formula, symmetry, case, method, volume per atom [Å³ per atom]
1T-HfSe2, P-3m1, at 2 GPa, vdW-DF-cx, 23
PbGeO2, No. 8, 2 GPa, rev-vdW-DF2, 16
W2Ti2Si3Ge, No. 25, -, BLYP, 16
PtNiSi2, P4mm, -, r2SCAN, 13